DFT results

Ba3In2As4 (C2/c)
functional: r2SCAN+rVV10
single-axis rms displacement u_rms (Ba, 0 K): 0.043 Å
single-axis rms displacement u_rms (In, 0 K): 0.040 Å
single-axis rms displacement u_rms (As, 0 K): 0.045 Å